Computed values

wurtzite ZnO, silver–lithium complex (Ag_Zn–Li_i), Cs geometry, charge q = 0; PBEsol at r2SCAN's lattice; ⟨d(Li–O)⟩ over 2 O neighbors of the defect Li 1.820 Å